Calculated properties

- Ga4B3P7 in Imm2: PET-MAD-S 1.6 (machine-learned potential) Debye temperature from elastic wave velocities 592.6 K
- ScPt5Sb in P4/mmm, +1.2% uniaxial deformation along [100]: HISS+SOC density of electronic states g(E) within roughly 0.2 eV on either side of the Fermi level 0.092 states/eV per atom, strain energy E_s 1.261 meV per atom, σ (uniaxial, tension positive) 2.028 GPa